According to r²SCAN+rVV10, Cu$_{2}$HfTe$_{4}$Zn (P$\bar{4}$2m, no. 111) has a density of 6.71 g/cm³, an energy above competing phases of 50 meV/atom and a cohesive energy of 3.82 eV/atom.

At the r²SCAN level, K3V5O14 (P31m) shows a density of 3.02 g/cm³, an energy above competing phases of -12 meV/atom and a cohesive energy of 5.53 eV/atom.

According to r²SCAN, NdVO$_{4}$ (neodymium vanadate) (I4$_{1}$/amd, no. 141) has a density of 4.93 g/cm³.

At the r²SCAN level, Heusler Cu$_{2}$InSc shows a density of 7.40 g/cm³, an energy above competing phases of 10 meV/atom, a cohesive energy of 3.91 eV/atom and a states at Fermi level of 0.35 per eV per atom.

According to rev-vdW-DF2, ILuS (Pmmn, no. 59) has a density of 5.75 g/cm³ and an energy above competing phases of -15 meV/atom. As measured, ILuS (hexagonal) has a density of 5.7 g/cm³ (X-ray density).

According to r²SCAN, CeFe2Si2 (No. 139) (ISPIN = 1) has a density of 6.78 g/cm³, a cohesive energy of 4.99 eV/atom and a states at Fermi level of 0.979 per eV per atom.

According to r²SCAN, BCLaNi (P4/nmm, no. 129) has a density of 6.60 g/cm³, an energy above competing phases of 59 meV/atom, a cohesive energy of 5.99 eV/atom and a states at Fermi level of 0.24 per eV per atom.

At the r²SCAN level, CsLuO2 (P21/m) shows a density of 6.86 g/cm³, an energy above competing phases of 33 meV/atom and a cohesive energy of 5.51 eV/atom. Experimentally, CsLuO2 (phase not stated) has a density of 7.8 g/cm³.

According to r²SCAN+rVV10, SrPbSnF6 (Cmcm) has a density of 5.63 g/cm³, an energy above competing phases of 37 meV/atom and a cohesive energy of 4.61 eV/atom.

At the GGA-PBE level, BaPt (Fm$\bar{3}$m, no. 225) shows a density of 8.31 g/cm³, an energy above competing phases of 148 meV/atom and a cohesive energy of 4.36 eV/atom.

At the r²SCAN level, SmRuSi (P4/nmm) shows a density of 7.72 g/cm³, an energy above competing phases of -31 meV/atom and a states at Fermi level of 0.75 per eV per atom.

According to r²SCAN+rVV10, Ni$_{2}$Sb$_{2}$Sr (I4/mmm, no. 139) has a density of 7.11 g/cm³, an energy above competing phases of 11 meV/atom, a cohesive energy of 4.04 eV/atom and a states at Fermi level of 0.46 per eV per atom.

According to r²SCAN+rVV10, BiO$_{2}$Tl (P2$_{1}$/m, no. 11) has a density of 9.23 g/cm³, an energy above competing phases of 9 meV/atom and a cohesive energy of 3.75 eV/atom.

According to r²SCAN, O$_{6}$Pb$_{2}$TeZn (R$\bar{3}$, no. 148) has a density of 9.07 g/cm³, an energy above competing phases of 33 meV/atom and a cohesive energy of 3.94 eV/atom.

At the r²SCAN level, PtSi$_{3}$Sm (I4mm, no. 107) shows a density of 8.09 g/cm³, an energy above competing phases of 57 meV/atom and a states at Fermi level of 0.29 per eV per atom.

At the r²SCAN+rVV10 level, KNiRu2As3 (Immm) shows a density of 5.70 g/cm³, a cohesive energy of 4.47 eV/atom and a states at Fermi level of 0.299 per eV per atom.

At the r²SCAN+rVV10 level, AgInTe$_{2}$ (silver indium telluride) (I$\bar{4}$2d, no. 122) shows a density of 5.93 g/cm³, an energy above competing phases of -20 meV/atom and a cohesive energy of 3.03 eV/atom. In the lab, AgInTe2 (I-42d) shows a density of 6.12 g/cm³ (chalcopyrite, X-ray) and a cohesive energy of 2.68 eV per atom (heat of atomization).

At the r²SCAN level, LiAlS$_{2}$ (lithium aluminum disulfide) (P1, no. 1) shows a density of 2.06 g/cm³, an energy above competing phases of 30 meV/atom and a cohesive energy of 4.21 eV/atom.

At the r²SCAN level, Ba$_{2}$Br$_{4}$·H$_{2}$O (Pmm2, no. 25) shows a density of 4.27 g/cm³, an energy above competing phases of 70 meV/atom and a cohesive energy of 3.87 eV/atom.

According to r²SCAN, tetragonal sodium thiophosphate (P$\bar{4}$2$_{1}$c, no. 114) has a density of 2.22 g/cm³, an energy above competing phases of -46 meV/atom and a cohesive energy of 3.36 eV/atom. In the lab, Na3PS4 (cubic, I-43m) shows a density of 2.2 g/cm³ (approximate value).

At the r²SCAN level, As$_{5}$Cu$_{4}$Eu$_{2}$ (I4/mmm, no. 139) shows a density of 7.49 g/cm³, an energy above competing phases of 24 meV/atom, a cohesive energy of 3.69 eV/atom and a states at Fermi level of 0.57 per eV per atom.

According to r²SCAN, AgCa$_{3}$Ni$_{8}$ (R$\bar{3}$m, no. 166) has a density of 6.45 g/cm³, an energy above competing phases of 28 meV/atom, a cohesive energy of 3.97 eV/atom and a states at Fermi level of 0.66 per eV per atom.

At the r²SCAN+rVV10 level, In$_{3}$Pa (Pm$\bar{3}$m, no. 221) shows a density of 9.72 g/cm³, a cohesive energy of 3.95 eV/atom and a states at Fermi level of 1.127 per eV per atom.

At the r²SCAN+rVV10 level, LiPO3 (P31) shows a density of 2.29 g/cm³ and a cohesive energy of 5.20 eV/atom. Experiment gives LiPO3 (monoclinic, P2/c) a density of 2.461 g/cm³.

According to HSE, AuCu$_{4}$O$_{10}$Sc$_{5}$ (R$\bar{3}$m, no. 166) has a density of 5.34 g/cm³ and an energy above competing phases of 34 meV/atom.

At the r²SCAN level, natisite-type GeNa$_{2}$O$_{5}$Ti shows a density of 3.61 g/cm³, an energy above competing phases of -12 meV/atom and a cohesive energy of 5.21 eV/atom. In experiments on it, the density is 3.56 g/cm³ (single crystal, X-ray density, X-ray diffraction).

According to r²SCAN, Pd2Ga (Pnma) has a density of 10.70 g/cm³, an energy above competing phases of -35 meV/atom, a cohesive energy of 4.32 eV/atom and a states at Fermi level of 0.40 per eV per atom.

According to r²SCAN, H$_{2}$O$_{4}$RbV (Fdd2, no. 43) has a density of 2.85 g/cm³, an energy above competing phases of 20 meV/atom and a cohesive energy of 4.64 eV/atom.

At the optB86b-vdW level, CsPt (R$\bar{3}$m, no. 166) shows a density of 7.80 g/cm³ and a states at Fermi level of 0.34 per eV per atom.

According to r²SCAN, KTeF$_{5}$ (potassium pentafluorotellurate) (Pbcm, no. 57) has a density of 3.58 g/cm³, an energy above competing phases of -42 meV/atom and a cohesive energy of 3.65 eV/atom. In experiments on it, the density is 3.547 g/cm³ (single crystal, 298 K, X-ray density).

According to r²SCAN, AgTi2TaS6 (R-3) has a density of 4.86 g/cm³, an energy above competing phases of 26 meV/atom, a cohesive energy of 5.03 eV/atom and a states at Fermi level of 0.48 per eV per atom.

According to r²SCAN, Mg2BeF6 (P-31m) has a density of 3.40 g/cm³, an energy above competing phases of 211 meV/atom and a cohesive energy of 4.90 eV/atom.